Computed values

Si(100)-(2×1) with one OH and one H coadsorbed on each dimer in a non-alternating arrangement along the row, surface Si atom (bonded to H and 2 Si, and to C of the adsorbate; 1.4 Å below the adsorbate-free surface's top heavy atom) beside reacted MeCHO (inserted into a surface Si-Si bond), surface coverage 0.85 nm⁻² by r2SCAN on r2SCAN+rVV10 geometries (remark: other products may be lower) -> Si Bader charge (ground state) 1.27 e, q_Bader(Si) with the core hole (hole charge included) -0.03 e